BaCl2 (P-62m), uniaxial strain ∥ [11-20]: -1.5% by DFT (LDA) → CBM effective mass 0.56 m_e